Simulation summary

| Crystal | Space group | System | Functional | Result | observed |
|---|---|---|---|---|---|
| CSiTiV | P-6m2 | - | DFT-r2SCAN | ρ 4.81 g/cm3; E_hull (compound itself excluded from the hull) 76 meV/atom; cohesive energy E_c 6.11 eV per atom; Fermi-level density of states 0.48 per eV per atom | - |
| LiMgPdSb | F-43m | - | DFT-PBEsol | ρ 6.36 g/cm3; E_hull (compound itself excluded from the hull) 54 meV/atom; Fermi-level density of states 0.13 per eV per atom | - |
| AlCdSbSe | R3m | - | r2SCAN+rVV10 | ρ 4.93 g/cm3; E_hull (compound itself excluded from the hull) -15 meV/atom; cohesive energy E_c 3.15 eV per atom | - |
| Pb8In15GaO40 | Cm | - | DFT-r2SCAN | ρ 7.16 g/cm3; E_hull (compound itself excluded from the hull) 50 meV/atom; cohesive energy E_c 4.18 eV per atom | - |
| Nb16O80SnV15 | Cm | - | DFT-r2SCAN | ρ 3.26 g/cm3; E_hull (compound itself excluded from the hull) 27 meV/atom; cohesive energy E_c 6.26 eV per atom; Fermi-level density of states 0.15 per eV per atom | - |
| InNd2Ni2 | P4/mbm | - | DFT-r2SCAN | ρ 8.04 g/cm3; E_hull (compound itself excluded from the hull) 25 meV/atom; Fermi-level density of states 0.64 per eV per atom | - |
| Ca3Mg7Sn4 | C2/m | - | DFT-r2SCAN | ρ 3.52 g/cm3; E_hull (compound itself excluded from the hull) 52 meV/atom; cohesive energy E_c 2.66 eV per atom; Fermi-level density of states 0.31 per eV per atom | - |
| lanthanum diselenide | P2_1/c | - | r2SCAN+rVV10 | ρ 6.32 g/cm3; E_hull (compound itself excluded from the hull) -10 meV/atom; cohesive energy E_c 5.24 eV per atom | - |
| AgCd2Li9 | P-1 | - | r2SCAN+rVV10 | ρ 3.07 g/cm3; E_hull (compound itself excluded from the hull) 8 meV/atom; cohesive energy E_c 1.83 eV per atom; Fermi-level density of states 0.33 per eV per atom | - |
| Al2SeTe2 | Imm2 | - | DFT-r2SCAN | ρ 4.21 g/cm3; E_hull (compound itself excluded from the hull) 28 meV/atom; cohesive energy E_c 3.54 eV per atom | - |
| Nb4Ta4Ti | I4/mmm | - | r2SCAN+rVV10 | ρ 11.88 g/cm3; E_hull (compound itself excluded from the hull) 27 meV/atom; cohesive energy E_c 7.24 eV per atom; Fermi-level density of states 1.31 per eV per atom | - |
| Ca2Cl3F | C2/m | - | r2SCAN+rVV10 | ρ 2.49 g/cm3; E_hull (compound itself excluded from the hull) 74 meV/atom; cohesive energy E_c 4.66 eV per atom | - |
| GeO4Sn | I4_1md | - | DFT-r2SCAN | ρ 6.58 g/cm3; E_hull (compound itself excluded from the hull) 48 meV/atom; cohesive energy E_c 4.84 eV per atom | - |
| AuSi | Cmcm | - | r2SCAN+rVV10 | ρ 9.04 g/cm3; E_hull (compound itself excluded from the hull) 41 meV/atom; cohesive energy E_c 4.27 eV per atom; Fermi-level density of states 0.05 per eV per atom | - |
| Ag2GaInSe2Te2 | C2 | - | r2SCAN+rVV10 | ρ 5.84 g/cm3; E_hull (compound itself excluded from the hull) 23 meV/atom; cohesive energy E_c 3.18 eV per atom | - |
| Ag3RbS2 | C2/m | - | DFT-r2SCAN | ρ 5.64 g/cm3; E_hull (compound itself excluded from the hull) 9 meV/atom; cohesive energy E_c 3.04 eV per atom | - |
| Co5Ga6Mn | Immm | - | DFT-r2SCAN | ρ 8.82 g/cm3; E_hull (compound itself excluded from the hull) 42 meV/atom; cohesive energy E_c 3.83 eV per atom; Fermi-level density of states 0.31 per eV per atom | - |
| PbSeO4 | P21/c | - | r2SCAN+rVV10 | ρ 6.57 g/cm3; E_hull (compound itself excluded from the hull) -108 meV/atom; cohesive energy E_c 3.96 eV per atom | density 6.48 g/cm³ (monoclinic, X-ray diffraction) |
| Hf3S8Sr2 | C2/m | - | DFT-r2SCAN | ρ 4.83 g/cm3; E_hull (compound itself excluded from the hull) 13 meV/atom; cohesive energy E_c 5.58 eV per atom | - |
| CdHCl3 | P21/m | - | r2SCAN+rVV10 | ρ 3.34 g/cm3; E_hull (compound itself excluded from the hull) 15 meV/atom; cohesive energy E_c 2.62 eV per atom | - |
| Hf5Se | P-1 | no spin | DFT-r2SCAN | ρ 12.68 g/cm3; cohesive energy E_c 5.94 eV per atom; Fermi-level density of states 0.858 per eV per atom | - |
| Cd2HgSe3 | Cc | - | r2SCAN+rVV10 | ρ 6.41 g/cm3; E_hull (compound itself excluded from the hull) 12 meV/atom; cohesive energy E_c 2.47 eV per atom | - |
| AuO4Rb4 | I4/m | - | DFT-r2SCAN | ρ 5.28 g/cm3; E_hull (compound itself excluded from the hull) 54 meV/atom; cohesive energy E_c 3.03 eV per atom | - |
| Ag2GeMgO4 | Pc | - | r2SCAN+rVV10 | ρ 5.76 g/cm3; E_hull (compound itself excluded from the hull) 54 meV/atom; cohesive energy E_c 4.46 eV per atom | - |
| BRh3 | Cmcm | - | DFT-r2SCAN | ρ 11.07 g/cm3; E_hull (compound itself excluded from the hull) 21 meV/atom; cohesive energy E_c 5.84 eV per atom; Fermi-level density of states 0.96 per eV per atom | - |
| Ag13Au3 | Amm2 | - | DFT-r2SCAN | ρ 11.94 g/cm3; E_hull (compound itself excluded from the hull) 6 meV/atom; cohesive energy E_c 3.01 eV per atom; Fermi-level density of states 0.24 per eV per atom | - |
| CoCrHf | Amm2 | - | DFT-r2SCAN | ρ 10.99 g/cm3; E_hull (compound itself excluded from the hull) 197 meV/atom; cohesive energy E_c 4.94 eV per atom; Fermi-level density of states 0.88 per eV per atom | - |
| cubic indium(III) phosphide | F-43m | - | DFT-r2SCAN | ρ 4.70 g/cm3; E_hull (compound itself excluded from the hull) -281 meV/atom; cohesive energy E_c 3.27 eV per atom | density 4787 kg/m³ (cubic -43m), cohesive energy 155.7 kcal/mol, or 3.376 eV per atom (298 K) |
| NiPt3 | R-3m | - | DFT-r2SCAN | ρ 18.54 g/cm3; E_hull (compound itself excluded from the hull) 3 meV/atom; cohesive energy E_c 5.52 eV per atom; Fermi-level density of states 0.77 per eV per atom | - |
| AlSiZr2 | Amm2 | - | DFT-r2SCAN | ρ 5.25 g/cm3; E_hull (compound itself excluded from the hull) 25 meV/atom; cohesive energy E_c 5.69 eV per atom; Fermi-level density of states 0.48 per eV per atom | - |
| PbSnTe2 | R-3m | - | r2SCAN+rVV10 | ρ 7.32 g/cm3; E_hull (compound itself excluded from the hull) 5 meV/atom; cohesive energy E_c 3.28 eV per atom | - |
| CuPd5Te8 | F-43m | - | DFT-r2SCAN | ρ 7.60 g/cm3; E_hull (compound itself excluded from the hull) 29 meV/atom; cohesive energy E_c 3.33 eV per atom; Fermi-level density of states 0.61 per eV per atom | - |